DFT results

* Pb on top of SiGe(110): r2SCAN with HSE06 band edges electron barrier 0.853 eV, hole barrier 0.181 eV
* spinel Mg2GeO4(110) with an orthorhombic perovskite SrRuO3(100) overlayer: r2SCAN+rVV10 with HSE06 band edges (remark: this method failed a lab check: a barrier's change between two metals on one substrate) electron barrier 2.06 eV, hole barrier 3.19 eV
* F-43m InP(110) on Pm-3m SrZrO3(110): r2SCAN+rVV10 with HSE06 band edges valence offset (film less substrate) 2.79 eV, conduction offset (film less substrate) -0.681 eV
* junction between In0.25Al0.75As0.5Sb0.5 and In0.25Al0.75As0.6875Sb0.3125 grown on In0.25Al0.75As0.6875Sb0.3125(001): HSE06+SOC electron barrier from the first layer into the second -0.111 eV, hole barrier from the first layer into the second 0.160 eV, calculated first layer's gap 1.51 eV, calculated second layer's gap 1.56 eV